Q: What does r2SCAN give for NdHO (neodymium oxyhydride) (P4/nmm, No. 129)?
A: The square root of the per-axis mean-square displacement (MSD) of Nd at 298 K is 0.067 Å, the square root of the per-axis mean-square displacement (MSD) of O at 298 K is 0.078 Å and the square root of the per-axis mean-square displacement (MSD) of H at 298 K is 0.146 Å.

Q: What does r2SCAN give for Mg2GaSbO6 (R3)?
A: The square root of the per-axis mean-square displacement (MSD) of Mg at 298 K is 0.069 Å, the square root of the per-axis mean-square displacement (MSD) of Ga at 298 K is 0.061 Å, the square root of the per-axis mean-square displacement (MSD) of Sb at 298 K is 0.050 Å and the square root of the per-axis mean-square displacement (MSD) of O at 298 K is 0.068 Å.

Task: estimate the r2SCAN+rVV10 result for PrRbSe₂ (R-3m, No. 166).
Answer: square root of the per-axis mean-square displacement (MSD) of Rb at 298 K 0.131 Å, square root of the per-axis mean-square displacement (MSD) of Pr at 298 K 0.097 Å and square root of the per-axis mean-square displacement (MSD) of Se at 298 K 0.101 Å

Task: estimate the r2SCAN result for Zn₂YbP₂ (P-3m1, No. 164).
Answer: square root of the per-axis mean-square displacement (MSD) of Yb at 298 K 0.084 Å, square root of the per-axis mean-square displacement (MSD) of Zn at 298 K 0.096 Å and square root of the per-axis mean-square displacement (MSD) of P at 298 K 0.080 Å

Task: estimate the r2SCAN+U result for Mn₃ZnO₇ (R-3, No. 148).
Answer: square root of the per-axis mean-square displacement (MSD) of Zn at 298 K 0.079 Å, square root of the per-axis mean-square displacement (MSD) of Mn at 298 K 0.064 Å and square root of the per-axis mean-square displacement (MSD) of O at 298 K 0.076 Å

Q: What does r2SCAN give for NbCs₂F₆ (P-3m1, No. 164)?
A: The square root of the per-axis mean-square displacement (MSD) of Cs at 298 K is 0.143 Å, the square root of the per-axis mean-square displacement (MSD) of Nb at 298 K is 0.119 Å and the square root of the per-axis mean-square displacement (MSD) of F at 298 K is 0.171 Å.

Q: What does r2SCAN give for SrBON (P2₁/c, No. 14)?
A: The square root of the per-axis mean-square displacement (MSD) of Sr at 298 K is 0.086 Å, the square root of the per-axis mean-square displacement (MSD) of B at 298 K is 0.078 Å, the square root of the per-axis mean-square displacement (MSD) of O at 298 K is 0.094 Å and the square root of the per-axis mean-square displacement (MSD) of N at 298 K is 0.086 Å.

Task: estimate the r2SCAN result for MgLi₂Br₄ (Cmmm, No. 65).
Answer: square root of the per-axis mean-square displacement (MSD) of Li at 298 K 0.192 Å, square root of the per-axis mean-square displacement (MSD) of Mg at 298 K 0.129 Å and square root of the per-axis mean-square displacement (MSD) of Br at 298 K 0.127 Å

Task: estimate the r2SCAN+U result for MnDy₂BaO₅ (Pnma, No. 62).
Answer: square root of the per-axis mean-square displacement (MSD) of Ba at 298 K 0.091 Å, square root of the per-axis mean-square displacement (MSD) of Dy at 298 K 0.062 Å, square root of the per-axis mean-square displacement (MSD) of Mn at 298 K 0.070 Å and square root of the per-axis mean-square displacement (MSD) of O at 298 K 0.087 Å

Q: What does r2SCAN give for Pd₂Y₂O₇ (Fd-3m, No. 227)?
A: The square root of the per-axis mean-square displacement (MSD) of Y at 298 K is 0.067 Å, the square root of the per-axis mean-square displacement (MSD) of Pd at 298 K is 0.048 Å and the square root of the per-axis mean-square displacement (MSD) of O at 298 K is 0.069 Å.

Q: What does r2SCAN give for Co₂LaGe₂ (I4/mmm, No. 139)?
A: The square root of the per-axis mean-square displacement (MSD) of La at 298 K is 0.077 Å, the square root of the per-axis mean-square displacement (MSD) of Co at 298 K is 0.078 Å and the square root of the per-axis mean-square displacement (MSD) of Ge at 298 K is 0.076 Å.

Task: estimate the r2SCAN+U result for Mo₂NiBaO₈ (R-3, No. 148).
Answer: square root of the per-axis mean-square displacement (MSD) of Ba at 298 K 0.124 Å, square root of the per-axis mean-square displacement (MSD) of Ni at 298 K 0.088 Å, square root of the per-axis mean-square displacement (MSD) of Mo at 298 K 0.087 Å and square root of the per-axis mean-square displacement (MSD) of O at 298 K 0.114 Å